CaAl2O4 (P21/m), compare: structure
functional: PBEsol against the same structure
PBEsol energy relative to the lower-energy structure in its trial report: 6 meV/atom